Ti2PdRh5 (I4/mmm); r2SCAN; energy of formation: -0.65 eV per atom
L10 PtFe (P4/mmm), +1.6% biaxial strain in the (001) plane; PBEsol (remark: not the ground state); calculated band gap: 0.00 eV